In the lab, Sn (I41/amd) shows a work function of 4.4 eV (clean surface in vacuum). Sn(001) (Fm-3m) (9.5 Å thick layer) was studied in r²SCAN, where its work function equals 4.24 eV.
A (110) film of MgTiAgTl (about 10 Å thick, with lead in place of the outermost thallium) was studied in optB88-vdW, where its work function equals 4.22 eV.
Ta5NbN6(10-10) (P-62m) (13.5 Å thick layer) was studied in rev-vdW-DF2, where its work function equals 4.92 eV.
Within LDA, HfTi5N6(100) (C2/m) (13.5 Å thick layer) is found to have a work function of 3.56 eV.